Calculated properties

Compound  System  Theory  Remark  Result
4H-SiC  complex formed by a scandium substitutional on silicon and a sulfur substitutional on carbon, 4H polytype, charge +1, C3v symmetry, atom: the defect's S, with 3 Si and 1 Sc as neighbours  DFT-r2SCAN  -  largest principal self-force constant with all other atoms frozen 19.3 eV/Å²; middle eigenvalue of the on-site force-constant matrix with all other atoms held fixed 19.1 eV/Å²; on-site force constant along the softest direction (all other atoms fixed) 17.9 eV/Å²
diamond cubic Si  complex formed by a substitutional sulfur dopant and a substitutional bismuth dopant, charge 0, spin 1/2, about Cs symmetry, nucleus: Si with 4 Si at 2.34 to 2.36 Å, 5.82 Å from the atom with the most spin, mean of 2 alike  DFT-HSE06  probably depends on the cell's size; the isotropic part lacks core polarization  isotropic part of the ²⁹Si hyperfine tensor -18.9 MHz; anisotropic HF interaction constant b for ²⁹Si (defined by A∥ = a + 2b) -0.41 MHz
cubic SrTiO₃ (Pm-3m) doped with Ce on 12.5% of the Ti sites (2.1×10²¹ cm⁻³)  periodic array of neutral dopants, at the undoped r2SCAN lattice, no spin-orbit coupling  LAK on r²SCAN geometries  not checked against measurements; forms that distort the whole host were lower  Ω_cell × rms electron–dopant matrix element Mkk′ for k and k′ 0.80 Å⁻¹ apart at 0.09 eV from the band edge 150 eV Å³
the reaction AlH(CH3)2* → AlH(CH3)* + CH3* on Al-terminated γ-TiAl(110) precovered with 10.2 CH3 per nm²  1.37 nm² cell  harmonic transition-state theory on RPBE//rev-vdW-DF2  the layer has a lower arrangement that the search missed; the surface itself rearranges; the layer rearranges into a higher form than its reference, and a lower one may exist; may include a further rebuilding of the surface; may be too fast, as any rise to the separated fragments isn't counted  common logarithm of the reaction probability per surface collision from the gas phase at 300 °C, layer blocking not included -40.2
rutile-phase GeO₂ (space group P42/mnm) with 3.12% of the O atoms replaced by H (2.2×10²¹ cm⁻³)  periodic array of neutral dopants, at the undoped r2SCAN lattice, no spin-orbit coupling  HSE06 on r²SCAN geometries  not checked against measurements; dopant states pin the Fermi level, so the carrier count is an estimate  Fermi level relative to the conduction band minimum in the rigid-band model of the undoped host with the same number of electrons 0.979 eV; electronic density of states at EF from the undoped band structure, rigidly filled with the same number of conduction electrons 1.6e+21 per eV per cm³
bilayer of GaSe-type Ga2SSe (S-Ga-Ga-Se from the bottom) on GaSe in AbbA BaaB stacking  sites lettered from the bottom, anions in capitals, strained to a common lattice  rev-vdW-DF2  not checked against measurements; sensitive to the choice of valence shells  vertical separation between the closest atomic planes of neighboring layers 3.195 Å
antipolar orthorhombic (Pbca) ZrO2 with In on 6.25% of the cation sites and compensating vacancies on 1.56% of the O sites  clamped to the polar phase's (111) plane at 0% biaxial strain, in its own lowest orientation, one quasi-random Zr30In2O63 cell  DFT-PBEsol  not checked against measurements  relative energy (polar Pca2_1 film = 0) -8.4 meV per formula unit
gaseous GeH2(OMe)  name: dihydrido(methoxo)germanium  binary-encounter-Bethe (BEB) theory on G0W0 levels//ωB97X-D3(BJ)  not checked against measurements  electron-impact total ionization cross section (TICS) at 70 eV 9.20 Å²; electron-impact total ionization cross section (TICS) at 100 eV 8.88 Å²; electron-impact total ionization cross section (TICS) at 200 eV 6.96 Å²; electron-impact total ionization cross section (TICS) at 500 eV 4.05 Å²; electron-impact total ionization cross section (TICS) at 1000 eV 2.45 Å²
the gas-phase protolysis Hf(N(CH3)2)4 + CH3CH(CH3)OH → Hf(CH3CH(CH3)O)(N(CH3)2)3 + HN(CH3)2  -  transition-state theory with Eckart tunneling on ωB97M-V//ωB97X-D3(BJ)  this method missed its lab check on rates; overstated, as the saddle lies below the reactants  log10 of the per-collision reaction probability at 100 °C in the high-pressure limit -0.6; log10 of the per-collision reaction probability at 200 °C in the high-pressure limit -1.9; log10 of the per-collision reaction probability at 300 °C in the high-pressure limit -2.8; log10 of the per-collision reaction probability at 400 °C in the high-pressure limit -3.4
amorphous SiO₂ film surface carrying 4.1 fluorine atoms per nm²  etch step (*O)3SiF + Cl(g) → (*O)2SiClF + *O• (Cl• breaking the Si-O back bond, from the Si side), at a site where one Si atom starts bonded to F at 1.56, O at 1.61, O at 1.62, O at 1.63 Å, 1.45 nm² cell  transition-state theory on rev-vdW-DF2//r²SCAN+rVV10  r2SCAN+rVV10 missed its lab check on barriers; one patch of a glass that a learned potential made; one site of one small amorphous model; semilocal DFT tends to lower or remove radicals' barriers; the surface is metastable, as it has a lower form; without the halogen atom's spin-orbit coupling  log10 of the gas-surface reaction rate per open site in s⁻¹ at 1 Torr and 25 °C, gas phase as the initial state -7.1; log10 of the gas-surface reaction rate per open site in s⁻¹ at 1 Torr and 250 °C, gas phase as the initial state -2.4; log10 of the gas-surface reaction rate per open site in s⁻¹ at 1 Torr and 600 °C, gas phase as the initial state 0.2
freestanding Hf₀.₅Zr₀.₅O₂ membrane with (001) faces and 6 cation layers, derived from the polar oIII polymorph (Pca2_1)  polar axis c, Hf and Zr in alternate planes, with 1 × (O added as a peroxide) on each face per 26 Å² cell, faces named by its polarization as cut  LDA on r²SCAN+rVV10 geometries  not checked against measurements; the film left that phase as it relaxed, and what it became depends on the search; rough, as the bare film leaves this phase  adsorption energy per O atom as peroxide, relative to the bare film and O₂ (negative if favorable) -0.304 eV
monoclinic Ga₂O₃  complex formed by a nitrogen substitutional on oxygen and a lithium substitutional on gallium, charge +1, spin 1, on the Ga site with 4 O at a mean 1.84 Å and the O site with 3 Ga at a mean 1.91 Å, about C1 symmetry, nucleus: Li with 3 O at 1.76 to 1.92 Å and 1 N at 2.36 Å, part of the defect, 2.36 Å from the atom with the most spin  r²SCAN on HSE06 geometries  -  isotropic HFCC of ⁷Li 1.14 MHz; axial component b of the ⁷Li hyperfine tensor (A∥ = A_iso + 2b) 2.00 MHz; CQ(⁷Li) 0.42 MHz; integrated spin magnetization in the atom's Voronoi volume 0.009 electrons